Calculated properties

At the PW91 level, Mg2TlInH6 (P4/mmm) (1 + 1 superlattice) (remark: doubtful: the gap is so narrow that the bands may be crossed or inverted) shows a calculated energy gap of 0.11 eV.